First-principles data

| Compound | Case | Theory | Remark | Vertical emission energy if radiative (electron capture at charge +2) [eV] | Vertical photoionization energy (electron release from charge +1) [eV] |
|---|---|---|---|---|---|
| m-HfO2 | complex formed by an O vacancy and a Nb substitutional on Hf, on the O site with 3 Hf neighbours at a mean 2.08 Å, net spin 1 μB at charge +2 and 0 μB at charge +1 | DFT-HSE06 | a lower electronic state was found; such energies were too low in their lab check | 1.18 | 3.21 |